Task: estimate the r²SCAN result for InAgTe (Pnma).
Answer: calculated bandgap 0.48 eV

Task: estimate the HSE06 result for Cr<sub>3</sub>ScSe<sub>4</sub>S<sub>2</sub> (P-1).
Answer: V/N 20.6 Å³/atom